First-principles data

[HSE06] GaAl7N8 (Cm), Mo at an interstitial site, an ordered alloy (remark: a lower state may be missing; less sure for a partly filled d or f shell; a charge may not be stable; the host's gap may be too narrow; this method missed its lab check): ε(0/2−) − E_v = 5.11 eV, E_c − ε(0/2−) = 0.12 eV
[DD-RSH-CAM] ferroelectric lithium tantalate (R3c), Ga replacing Ta (remark: the carriers may be the host's own; a charge may not be stable): ε(4+/3+) − E_v = 0.77 eV, E_c − ε(4+/3+) = 5.85 eV
[r2SCAN+rVV10 with HSE06 band edges + a hydrogenic model with r2SCAN's band mass] molybdenite (molybdenum disulphide) (P6_3/mmc), P at an interstitial site (remark: a lower state may be missing): ε(0/−) − E_v = 0.09 eV, E_c − ε(0/−) = 1.39 eV
[DD-RSH-CAM] gamma-indium monoselenide (R3m), Si replacing Se, on the 3a site with 3 In neighbours at a mean 2.65 Å (remark: a charge may not be stable): ε(−/2−) − E_v = 1.32 eV, E_c − ε(−/2−) = 0.13 eV
[r2SCAN] wurtzite GaN (P63mc), interstitial H next to interstitial N, in its lowest form at each charge (remark: the pair may not be bound; one charge would lose its carrier to a band; not checked against measurements): ε(2+/+) − E_v = -0.42 eV, pressure coefficient of the (+2/+1) transition level relative to the valence band maximum = -10 meV/GPa, ∂(E_CBM − ε(+2/+1))/∂P = 46 meV/GPa
[r2SCAN+rVV10] free-standing 2H-WS2 monolayer with N replacing one S atom and a neighbouring S atom missing from the same plane (remark: such values missed their lab check): ε(+/0) − E_v = -0.13 eV, E_c − ε(+/0) = 2.10 eV, vacuum-aligned ε(+1/0) = -6.08 eV, ε(0/−) − E_v = 0.80 eV, E_c − ε(0/−) = 1.17 eV, vacuum-aligned ε(0/-1) = -5.15 eV
[r2SCAN+rVV10 with HSE06 band edges + a hydrogenic model with r2SCAN's band mass] hexagonal cadmium selenide, Zn at an interstitial site (remark: a lower state may be missing; the guest may have taken a host atom's site; spin-orbit coupling matters here, and is left out): ε(2+/+) − E_v = 1.52 eV, E_c − ε(2+/+) = 0.07 eV
[G0W0 from r2SCAN + r2SCAN relaxation energies] C (Fd-3m), Be on C's site (remark: an unsure finite-size correction; the host's gap may be too narrow; not converged with the cell's size; not checked against measurements): ε(−/2−) − E_v = 2.45 eV